DFT results

formula, system, theory, remark, "log k_b (base 10, backward reaction, s⁻¹) at 250 °C"
amorphous HfO2 surface with an OH density of 6.7 nm⁻², "reaction [C5H7O2]* + Hf(OtBu)4 → OtBu* + [C5H7O2]Hf(OtBu)3* (Hf(OtBu)4 = tetrakis(tert-butoxo)hafnium) at a full inhibitor layer of acetylacetone (enol) (bound by Hacac + OH* → C5H7O2* + H2O; 3.3 per nm²), 1.19 nm² surface unit cell, gas-phase pressure of 10 Pa", transition-state theory on optB88-vdW//r²SCAN+rVV10, "not checked against measurements; a higher saddle may lie on the way; a product has no bond to the surface, and might desorb; an unconfirmed saddle; one patch of a glass that a learned potential made; with estimated vibrations", -19.0